First-principles data

| Formula | Space group | Functional | Result |
|---|---|---|---|
| triclinic C₄H₆AgN₃O₃S | P1̄, No. 2 | r2SCAN+rVV10 | hole effective mass at 7° from the normal to the ab plane 7.0 mₑ; hole effective mass at 14° from the b axis 16 mₑ |
| C8H4BrNO3 | Pna21 | r2SCAN+rVV10 | mh* (∥ c) 3.6 mₑ |
| monoclinic C₆H₃N₃O₂S | P2₁/c, No. 14 | r2SCAN+rVV10 | hole effective mass along the a axis 3.0 mₑ; hole effective mass along b 6.9 mₑ; effective mass of holes along c* 45 mₑ |
| tetragonal RaMg₂OsH₈ | P4₂/mmc, No. 131 | DFT (r2SCAN) | basal-plane hole effective mass 5.2 mₑ; mh* (∥ c) 1.9 mₑ |
| monoclinic Zn₃PBr₂Cl | Pm, No. 6 | r2SCAN+rVV10 | hole effective mass along b 0.18 mₑ; hole eff. mass (18° from [101̄]) 2.5 mₑ; hole eff. mass (21° from [101]) 2.7 mₑ |
| C4H6CoN14 | P-1 | r2SCAN+rVV10 | hole eff. mass (4° from [101]) 9.2 mₑ |
| monoclinic Rb₆O₂Se | C2/m, No. 12 | r2SCAN+rVV10 | hole effective mass along b 3.2 mₑ; hole effective mass along the a axis 9.8 mₑ |
| orthorhombic Cu₂GaSbS₄ | Pmn2₁, No. 31 | DFT (r2SCAN) | hole effective mass along the a axis 1.6 mₑ; mh* (∥ c) 1.8 mₑ; hole effective mass along b 2.3 mₑ |
| monoclinic ZnInVCl₆ | C2, No. 5 | r2SCAN+U+rVV10 | hole effective mass at 6° from the normal to the ab plane 0.50 mₑ; m* of holes at 6° from the a-axis 1.0 mₑ; hole effective mass along b 2.2 mₑ |
| orthorhombic InCl₂F | Immm, No. 71 | r2SCAN+rVV10 | mh* (∥ c) 1.8 mₑ; hole effective mass along the a axis 5.6 mₑ; hole effective mass along b 6.9 mₑ |
| ThSiO4 | I41/amd | DFT (r2SCAN) | basal-plane hole effective mass 1.1 mₑ; mh* (∥ c) 3.7 mₑ |
| monoclinic C₁₈H₁₂ | C2/c, No. 15 | r2SCAN+rVV10 | hole effective mass along b 1.8 mₑ; m* of holes at 6° from the a-axis 2.4 mₑ; hole effective mass at 6° from the normal to the ab plane 3.9 mₑ |
| rhombohedral SrCd₃Br₈ | R3̄m, No. 166 | r2SCAN+rVV10 | basal-plane hole effective mass 3.8 mₑ; mh* (∥ c) 1.3 mₑ |
| triclinic BaSrYWO₆ | P1̄, No. 2 | r2SCAN+U | hole effective mass mh* at 14° from [001] 6.1 mₑ; hole eff. mass (16° from [110]) 10 mₑ; hole eff. mass (21° from [11̄0]) 14 mₑ |
| triclinic K₄SnSiSe₆ | P1, No. 1 | r2SCAN+rVV10 | hole eff. mass (9° from [111̄]) 2.2 mₑ; hole eff. mass (18° from [11̄1]) 5.5 mₑ; hole eff. mass (16° from [011]) 9.1 mₑ |
| triclinic C₁₄H₁₅N₃S | P1̄, No. 2 | r2SCAN+rVV10 | hole eff. mass (14° from [011̄]) 3.8 mₑ; hole effective mass at 22° from the normal to the ac plane 23 mₑ |
| orthorhombic RbNaMgP₂O₇ | Pna2₁, No. 33 | DFT (r2SCAN) | hole effective mass along b 1.4 mₑ |
| rhombohedral KSrBr₃ | R3̄, No. 148 | r2SCAN+rVV10 | basal-plane hole effective mass 9.5 mₑ; mh* (∥ c) 3.7 mₑ |
| Cs2Pr2PaS6 | C2/m | r2SCAN+rVV10 | hole effective mass along the a axis 15 mₑ; hole effective mass along b 22 mₑ |
| monoclinic Rb₃EuF₇ | Cm, No. 8 | DFT (r2SCAN) | hole effective mass at 3° from the normal to the ab plane 11 mₑ; hole effective mass along b 30 mₑ |
| orthorhombic CsMgGaF₆ | Imma, No. 74 | DFT (r2SCAN) | hole effective mass along the a axis 4.4 mₑ; mh* (∥ c) 17 mₑ; hole effective mass along b 31 mₑ |
| monoclinic LaMo₂O₇F | P2/c, No. 13 | DFT (r2SCAN) | mh* (∥ c) 1.4 mₑ; hole effective mass along b 2.0 mₑ; effective hole mass mh along the reciprocal axis a* 5.7 mₑ |
| orthorhombic FeAt₂ | Ibam, No. 72 | r2SCAN+rVV10 | mh* (∥ c) 3.9 mₑ |
| La2AcPuO8 | P2/m | DFT (r2SCAN) | hole effective mass at 2° from the normal to the ab plane 0.71 mₑ; m* of holes at 2° from the a-axis 8.8 mₑ; hole effective mass along b 19 mₑ |
| triclinic LaAu₅S₄ | P1̄, No. 2 | DFT (r2SCAN) | m* of holes at 19° from the a-axis 0.49 mₑ; hole eff. mass (11° from [11̄0]) 0.91 mₑ; hole effective mass at 4° from the normal to the ab plane 6.6 mₑ |
| rhombohedral CaLaNS | R3m, No. 160 | DFT (r2SCAN) | basal-plane hole effective mass 2.8 mₑ; mh* (∥ c) 3.5 mₑ |
| tetragonal GdAgS₂ | P4₁2₁2, No. 92 | DFT (r2SCAN) | basal-plane hole effective mass 1.1 mₑ; mh* (∥ c) 2.7 mₑ |
| monoclinic Rb₂Cu₂NpTe₄ | C2/m, No. 12 | r2SCAN+rVV10 | hole effective mass along b 0.34 mₑ; hole effective mass along the a axis 7.4 mₑ |
| orthorhombic AcMg₂VN₄ | Pmn2₁, No. 31 | DFT (r2SCAN) | hole effective mass along the a axis 0.71 mₑ; hole effective mass along b 3.2 mₑ; mh* (∥ c) 7.7 mₑ |
| monoclinic LiNbO₃ | C2/m, No. 12 | DFT (r2SCAN) | hole effective mass mh* at 17° from [001] 0.96 mₑ; hole effective mass at 17° from the a* axis 2.2 mₑ; hole effective mass along b 11 mₑ |
| triclinic C₄H₈N₁₀O₆ | P1̄, No. 2 | r2SCAN+rVV10 | mh* (∥ c) 9.9 mₑ; hole effective mass at 17° from the normal to the ac plane 22 mₑ |
| tetragonal NaSr₂LaTi₄O₁₂ | P4̄2m, No. 111 | DFT (r2SCAN) | basal-plane hole effective mass 3.1 mₑ; mh* (∥ c) 1.3 mₑ |